Calculations on an O atom (bonded to 3 In; 3.17 Å from the defect) at an O vacancy (charge +2; the missing O was bonded to 3 In and 1 Zn; nearest metals In at 2.1 Å, Zn at 2.2 Å, In at 2.4 Å, In at 2.9 Å and Ga at 3.0 Å) in non-crystalline InGaZnO4 with LAK on r2SCAN geometries (remark: such values missed their lab check; a learned potential made the glass) yield a quadrupole coupling C_Q of ¹⁷O of 5.24 MHz.